According to LDA, AlN (wurtzite), Mg content 16.7% and Hf content 16.7% of cation sites ((0001) film, biaxial strain ε = -3%, one quasi-random cation arrangement in an Al32Mg8Hf8N48 cell) (remark: not checked against measurements) has a static k value perpendicular to the c-axis at fixed strain of 9.16 and a κ33 (static, fixed strain) of 11.18.
At the r2SCAN level, AlN (wurtzite), Ca content 4.17% and Hf content 4.17% of cation sites (0 GPa, Al44Ca2Hf2N48 quasirandom supercell, single configuration) shows a static k value perpendicular to the c-axis at fixed strain of 8.21 and a κ33 (static, fixed strain) of 10.13.
At the r2SCAN level, wurtzite AlN with Li on 16.7% of the cation sites and Ta on 16.7% of the cation sites (stress-free, one quasi-random Al32Li8Ta8N48 cell) shows a static k value perpendicular to the c-axis at fixed strain of 10.31 and a κ33 (static, fixed strain) of 22.15.
At the PBEsol level, GaN (wurtzite), Mg content 8.33% and Si content 8.33% of cation sites ((0001) film, biaxial strain ε = 0%, one quasi-random cation arrangement in a Ga40Mg4Si4N48 cell) (remark: not checked against measurements) shows a static k value perpendicular to the c-axis at fixed strain of 10.17 and a κ33 (static, fixed strain) of 11.27.
At the r2SCAN level, wurtzite AlN with 4.17% Ti on the cation sublattice and 4.17% C on the anion sublattice (0 GPa, Al46Ti2C2N46 quasirandom supercell, single configuration) shows a static k value perpendicular to the c-axis at fixed strain of 8.13 and a κ33 (static, fixed strain) of 10.06.
At the PBEsol level, wurtzite ZnO with Mg on 25% of the cation sites, with the dopants confined to every second basal plane (stress-free, Zn36Mg12O48 cell) (remark: not checked against measurements) shows a static k value perpendicular to the c-axis at fixed strain of 8.51 and a κ33 (static, fixed strain) of 9.29.
At the LDA level, AlN (wurtzite), Zn content 8.33% and Si content 8.33% of cation sites ((0001) film, biaxial strain ε = 0%, one quasi-random cation arrangement in an Al40Zn4Si4N48 cell) (remark: not checked against measurements) shows a static k value perpendicular to the c-axis at fixed strain of 8.44 and a κ33 (static, fixed strain) of 9.94.
According to r2SCAN+rVV10, wurtzite-type GaN containing Hf at 6.25% of cation sites and charge-balancing cation vacancies at 2.08% of cation sites (0 GPa, Ga44Hf3N48 quasirandom supercell, single configuration) (remark: not checked against measurements) has a static k value perpendicular to the c-axis at fixed strain of 9.95 and a κ33 (static, fixed strain) of 11.31.
At the r2SCAN+rVV10 level, wurtzite-structure AlN with an overall cation-site La fraction of 8.33% and the dopants filling adjacent cation layers along c in turn (Al44La4N48 supercell, zero stress) shows a static k value perpendicular to the c-axis at fixed strain of 9.67 and a κ33 (static, fixed strain) of 10.96.
At the LDA level, AlN (wurtzite), Ca content 16.7% and Ti content 16.7% of cation sites ((0001) film, biaxial strain ε = +1%, one quasi-random cation arrangement in an Al32Ca8Ti8N48 cell) (remark: not checked against measurements) shows a static k value perpendicular to the c-axis at fixed strain of 10.80 and a κ33 (static, fixed strain) of 13.44.
At the r2SCAN+rVV10 level, wz-AlN with a cation-site Sc concentration of 27.1% ((0001) film, biaxial strain ε = +1%, one quasi-random cation arrangement in an Al35Sc13N48 cell) (remark: not checked against measurements) shows a static k value perpendicular to the c-axis at fixed strain of 9.27 and a κ33 (static, fixed strain) of 12.75.
According to LDA, wz-AlN with a cation-site Sc concentration of 8.33% ((0001) film, biaxial strain ε = 0%, one quasi-random cation arrangement in an Al44Sc4N48 cell) (remark: not checked against measurements) has a static k value perpendicular to the c-axis at fixed strain of 8.50 and a κ33 (static, fixed strain) of 10.41.
At the r2SCAN level, wurtzite AlN with Mg on 16.7% of the cation sites and Ti on 16.7% of the cation sites ((0001) film at -1% biaxial strain, one quasi-random Al32Mg8Ti8N48 cell) (remark: not checked against measurements) shows a static k value perpendicular to the c-axis at fixed strain of 9.21 and a κ33 (static, fixed strain) of 11.27.
According to LDA, wz-Al0.67Sc0.33N with a cation-site Ga concentration of 16.7% ((0001) film, biaxial strain ε = +2%, one quasi-random cation arrangement in an Al24Sc16Ga8N48 cell) (remark: not checked against measurements) has a static k value perpendicular to the c-axis at fixed strain of 10.43 and a κ33 (static, fixed strain) of 16.13.
According to PBEsol, wurtzite AlN with La on 16.7% of the cation sites ((0001) film at 0% biaxial strain, one quasi-random Al40La8N48 cell) (remark: not checked against measurements) has a static k value perpendicular to the c-axis at fixed strain of 11.90 and a κ33 (static, fixed strain) of 14.01.
According to LDA, wurtzite GaN with Zn on 16.7% of the cation sites and Hf on 16.7% of the cation sites ((0001) film at +2% biaxial strain, one quasi-random Ga32Zn8Hf8N48 cell) (remark: not checked against measurements) has a static k value perpendicular to the c-axis at fixed strain of 11.57 and a κ33 (static, fixed strain) of 15.96.
At the LDA level, wurtzite AlN with Gd on 16.7% of the cation sites ((0001) film at +2% biaxial strain, one quasi-random Al40Gd8N48 cell) (remark: not checked against measurements) shows a static k value perpendicular to the c-axis at fixed strain of 10.04 and a κ33 (static, fixed strain) of 12.55.
At the r2SCAN+rVV10 level, AlN (wurtzite), B content 8.33% and La content 8.33% of cation sites (0 GPa, Al40B4La4N48 quasirandom supercell, single configuration) shows a static k value perpendicular to the c-axis at fixed strain of 10.41 and a κ33 (static, fixed strain) of 11.51.
At the PBEsol level, wurtzite Al0.67Sc0.33N with 2.08% Hf on the cation sublattice and 2.08% C on the anion sublattice (0 GPa, Al31Sc16HfCN47 quasirandom supercell, single configuration) shows a static k value perpendicular to the c-axis at fixed strain of 10.22 and a κ33 (static, fixed strain) of 15.02.
At the r2SCAN+rVV10 level, wurtzite Al0.67Sc0.33N with Si on 18.8% of the cation sites and compensating vacancies on 6.25% of the cation sites (stress-free, one quasi-random Al20Sc16Si9N48 cell) shows a static k value perpendicular to the c-axis at fixed strain of 10.00 and a κ33 (static, fixed strain) of 14.95.
According to r2SCAN+rVV10, wurtzite GaN with Sr on 12.5% of the cation sites and Ge on 12.5% of the cation sites (stress-free, one quasi-random Ga36Sr6Ge6N48 cell) (remark: not checked against measurements) has a static k value perpendicular to the c-axis at fixed strain of 11.10 and a κ33 (static, fixed strain) of 11.89.
At the PBEsol level, ZnO (wurtzite), Li content 16.7% and Al content 16.7% of cation sites (0 GPa, Zn32Li8Al8O48 quasirandom supercell, single configuration) (remark: not checked against measurements) shows a static k value perpendicular to the c-axis at fixed strain of 9.25 and a κ33 (static, fixed strain) of 10.03.
At the r2SCAN+rVV10 level, AlN (wurtzite), Mg content 16.7% and Zr content 16.7% of cation sites ((0001) film, biaxial strain ε = +3%, one quasi-random cation arrangement in an Al32Mg8Zr8N48 cell) (remark: not checked against measurements) shows a static k value perpendicular to the c-axis at fixed strain of 9.91 and a κ33 (static, fixed strain) of 15.30.
According to PBEsol, AlN (wurtzite), Li content 8.33% and Si content 16.7% of cation sites (0 GPa, Al36Si8Li4N48 quasirandom supercell, single configuration) has a static k value perpendicular to the c-axis at fixed strain of 8.67 and a κ33 (static, fixed strain) of 9.81.
According to LDA, wurtzite Al0.67Sc0.33N with Lu on 12.5% of the cation sites (stress-free, one quasi-random Al26Sc16Lu6N48 cell) has a static k value perpendicular to the c-axis at fixed strain of 10.40 and a κ33 (static, fixed strain) of 16.28.
According to LDA, wz-AlN with a cation-site B concentration of 16.7% ((0001) film, biaxial strain ε = -1%, one quasi-random cation arrangement in an Al40B8N48 cell) (remark: not checked against measurements) has a static k value perpendicular to the c-axis at fixed strain of 8.47 and a κ33 (static, fixed strain) of 10.10.
At the r2SCAN level, wz-Al0.67Sc0.33N with a cation-site B concentration of 8.33% ((0001) film, biaxial strain ε = +2%, one quasi-random cation arrangement in an Al28Sc16B4N48 cell) (remark: not checked against measurements) shows a static k value perpendicular to the c-axis at fixed strain of 10.44 and a κ33 (static, fixed strain) of 17.91.
At the PBEsol level, wurtzite GaN with La on 8.33% of the cation sites ((0001) film at -3% biaxial strain, one quasi-random Ga44La4N48 cell) (remark: not checked against measurements) shows a static k value perpendicular to the c-axis at fixed strain of 11.18 and a κ33 (static, fixed strain) of 12.84.
According to PBEsol, AlN (wurtzite), Ca content 16.7% and Ta content 8.33% of cation sites (0 GPa, Al36Ca8Ta4N48 quasirandom supercell, single configuration) has a static k value perpendicular to the c-axis at fixed strain of 10.04 and a κ33 (static, fixed strain) of 11.94.
According to r2SCAN+rVV10, AlN (wurtzite), Be content 4.17% and Zr content 4.17% of cation sites (0 GPa, Al44Be2Zr2N48 quasirandom supercell, single configuration) has a static k value perpendicular to the c-axis at fixed strain of 8.33 and a κ33 (static, fixed strain) of 10.07.
According to r2SCAN, wz-GaN with a cation-site B concentration of 4.17% ((0001) film, biaxial strain ε = +2%, one quasi-random cation arrangement in a Ga46B2N48 cell) (remark: not checked against measurements) has a static k value perpendicular to the c-axis at fixed strain of 10.49 and a κ33 (static, fixed strain) of 10.92.
According to PBEsol, wz-Al0.67Sc0.33N with a cation-site B concentration of 4.17% (0 GPa, Al30Sc16B2N48 quasirandom supercell, single configuration) has a static k value perpendicular to the c-axis at fixed strain of 10.37 and a κ33 (static, fixed strain) of 15.92.